DFT results

When Ba1 In5 Sc4 in P4/mmm is calculated with r²SCAN, the volume is 24.9 Å^3/atom.